compound  symmetry  system  method  mean surface energy [J/m²]  mean tensile surface stress averaged over directions [N/m]
MnFeGa (001) surface  No. 107  top layer Ga, then Fe and, on the other side, top layer Mn, then Fe  r2SCAN  1.41  1.6